crystal, system, functional, remark, result
clean (0001) facet of Ru, "reaction HfCp2Me2 → C12H15Hf* + H* (by C-H scission; HfCp2Me2 = bis(cyclopentadienyl)dimethylhafnium) at a full inhibitor layer of (dimethylamino)trimethylsilane (bound by SiMe3(NMe2) → SiC5H14N* + ½ H2; 1.9 per nm²), less one molecule per cell,, 1.57 nm² periodic slab, gas held at 10 Pa", transition-state theory on optB88-vdW//r²SCAN+rVV10, "not checked against measurements; an unconfirmed saddle; the inhibitors move aside, over an unknown barrier; with estimated vibrations", log10 of the reactive sticking coefficient at 250 °C 0.0
clean (110) facet of W, "HfCl4 adsorbed on a full inhibitor layer of aniline (bound by aniline → C6H6N* + ½ H2; 2.7 per nm²), lateral cell area: 1.48 nm²", transition-state theory on r²SCAN+rVV10, not checked against measurements; with estimated vibrations, Arrhenius Ea for molecular desorption at 250 °C 0.70 eV; log10(A_des / s⁻¹) for molecular desorption at 250 °C 18.3; decadic logarithm of the molecular desorption rate constant in s⁻¹ at 150 °C 9.9; decadic logarithm of the molecular desorption rate constant in s⁻¹ at 250 °C 11.5; decadic logarithm of the molecular desorption rate constant in s⁻¹ at 350 °C 12.6
amorphous HfO2 with 6.7 OH per 100 Å² of surface, "(cyclopentadienyl)trimethoxohafnium adsorbed on a full inhibitor layer of acetylacetone (enol) (bound by Hacac + OH* → C5H7O2* + H2O; 3.3 per nm²), lateral cell area: 1.19 nm²", r²SCAN+rVV10, not checked against measurements; one patch of a glass that a learned potential made, E_ads of the molecule (negative = bound) -0.73 eV
clean TiN(100) surface, "tricarbonyl(trimethylenemethane)ruthenium adsorbed on a full inhibitor layer of 1-octanethiol (bound by OctSH → C8H17S* + ½ H2; 5.6 per nm²), 1.78 nm² periodic slab, gas held at 10 Pa", transition-state theory on rev-vdW-DF2//r²SCAN+rVV10, not checked against measurements; with estimated vibrations, "log10 of the equilibrium fractional coverage by the intact molecule at 250 °C, ignoring reactions -12.1"
"disordered RuO2/Ru(0001) with 3.8 OH nm⁻², a stand-in for ruthenium's native oxide", "reaction Ru(EtCp)2 → C14H17Ru* + H* (by C-H scission; Ru(EtCp)2 = bis(ethylcyclopentadienyl)ruthenium) at a full inhibitor layer of acetic acid (bound by AcOH + OH* → C2H3O2* + H2O; 3.8 per nm²), less one molecule per cell,, 1.57 nm² periodic slab, gas held at 10 Pa", transition-state theory on rev-vdW-DF2//r²SCAN+rVV10, "not checked against measurements; from a constrained structure, not a true saddle; its electronic state is in doubt; one patch of a glass that a learned potential made; the reference layer relaxed to a lower form; with estimated vibrations", "Arrhenius activation energy of the reaction from the adsorbed state at 250 °C 1.65 eV; log10[k(250 °C)/s⁻¹] for the adsorbed precursor state reacting -2.4; log kb (base 10, backward reaction, s⁻¹) at 250 °C 6.9; log10 of the forward rate per site in s⁻¹ at 250 °C, ignoring the reverse reaction -10.1"
clean (110) facet of Mo, "reaction [C2H5S]* + Mo(CO)6 → [C2H5S]Mo(CO)5* + CO at a full inhibitor layer of diethyl sulfide (bound by Et2S → C2H5S* + C2H5*; 2.6 per nm²), lateral cell area: 1.54 nm²", r²SCAN+rVV10, "not checked against measurements; from a constrained structure, not a true saddle", energy of the transition state with respect to the separated reactants 0.35 eV; activation barrier from the adsorbed state 0.96 eV
"Si(100)-(2×1), with one NH2 and one H on each dimer, and every NH2 on the same side of the row", "reaction Si-H* + Ru(tmm)(CO)3 → Si-Ru(CO)3(tmm·H)* (Ru(tmm)(CO)3 = tricarbonyl(trimethylenemethane)ruthenium) at a full inhibitor layer of butanethiol (bound by BuSH + NH2* → C4H9S* + NH3; 3.4 per nm²), 1.18 nm² cell, gas at 10 Pa", transition-state theory on rev-vdW-DF2//r²SCAN+rVV10, not checked against measurements; an unconfirmed saddle; with estimated vibrations, "Arrhenius activation energy of the reaction from the adsorbed state at 250 °C 1.65 eV; log10[k(250 °C)/s⁻¹] for the adsorbed precursor state reacting -3.6; log kb (base 10, backward reaction, s⁻¹) at 250 °C 4.7; log10 of the forward rate per site in s⁻¹ at 250 °C, ignoring the reverse reaction -14.1"
"amorphous MoO3 with 4.1 OH per nm² (a model of molybdenum's native oxide), carrying the product of Mo(cht)(CO)3 → Mo(cht)(CO)2* + CO", "H2 adsorbed, lateral cell area: 1.46 nm²", transition-state theory on rev-vdW-DF2//r²SCAN+rVV10, not checked against measurements; one patch of a glass that a learned potential made; the precursor's own reaction is doubtful; the reference surface relaxed to a lower form, Arrhenius Ea for molecular desorption at 250 °C 0.19 eV; decadic logarithm of the molecular desorption rate constant in s⁻¹ at 150 °C 10.5; decadic logarithm of the molecular desorption rate constant in s⁻¹ at 250 °C 11.0; decadic logarithm of the molecular desorption rate constant in s⁻¹ at 350 °C 11.3; decadic logarithm of the molecular desorption rate constant in s⁻¹ at 450 °C 11.4